Computed values

At the r2SCAN+U level, BaCoNb2O8 in No. 2 (at 600 K) shows a median free path of the heat carriers of 1.6 nm, a median group velocity of heat-carrying phonons of 2.2 km s⁻¹ and a median relaxation time of heat-carrying phonons of 0.81 ps.
According to r2SCAN+U, Sr3V(BO3)3 in No. 148 (at 300 K) has a median free path of the heat carriers of 19 nm, a median group velocity of heat-carrying phonons of 3.3 km s⁻¹ and a median relaxation time of heat-carrying phonons of 5.9 ps.
At the r2SCAN meta-GGA level, Ba2CaWO6 in No. 87 (at 300 K) shows a median free path of the heat carriers of 1.7 nm, a median group velocity of heat-carrying phonons of 1.9 km s⁻¹ and a median relaxation time of heat-carrying phonons of 1.1 ps.
According to r2SCAN meta-GGA, Cu2(AsO4)Cl in No. 11 (at 300 K) has a median free path of the heat carriers of 20 nm, a median group velocity of heat-carrying phonons of 2.5 km s⁻¹ and a median relaxation time of heat-carrying phonons of 7.4 ps.
At the r2SCAN+rVV10 level, Cs2Ag2PaTe4 in No. 12 (at 300 K) shows a median free path of the heat carriers of 16 nm, a median group velocity of heat-carrying phonons of 1.4 km s⁻¹ and a median relaxation time of heat-carrying phonons of 11 ps.
According to r2SCAN meta-GGA, CuAl5Se8 in No. 216 (at 600 K) has a median free path of the heat carriers of 35 nm, a median group velocity of heat-carrying phonons of 2.9 km s⁻¹ and a median relaxation time of heat-carrying phonons of 11 ps.
At the r2SCAN+rVV10 level, In2Se3 in No. 12 (at 300 K) shows a median free path of the heat carriers of 9.2 nm, a median group velocity of heat-carrying phonons of 1.8 km s⁻¹ and a median relaxation time of heat-carrying phonons of 4.9 ps.
According to r2SCAN+rVV10, IrSF in No. 160 (at 300 K) has a median free path of the heat carriers of 100 nm, a median group velocity of heat-carrying phonons of 2.9 km s⁻¹ and a median relaxation time of heat-carrying phonons of 33 ps.
At the r2SCAN meta-GGA level, LaAuO2 in No. 71 (at 600 K) shows a median free path of the heat carriers of 33 nm, a median group velocity of heat-carrying phonons of 1.9 km s⁻¹ and a median relaxation time of heat-carrying phonons of 15 ps.
According to r2SCAN meta-GGA, BaCdO2 in Pnma (at 300 K) has a median free path of the heat carriers of 22 nm, a median group velocity of heat-carrying phonons of 2.2 km s⁻¹ and a median relaxation time of heat-carrying phonons of 9.1 ps.
At the r2SCAN+rVV10 level, LaCuTe2 in No. 14 (at 300 K) shows a median free path of the heat carriers of 32 nm, a median group velocity of heat-carrying phonons of 1.8 km s⁻¹ and a median relaxation time of heat-carrying phonons of 16 ps.
According to r2SCAN+rVV10, BaSrMgBi2 in No. 36 (at 300 K) has a median free path of the heat carriers of 25 nm, a median group velocity of heat-carrying phonons of 1.4 km s⁻¹ and a median relaxation time of heat-carrying phonons of 16 ps.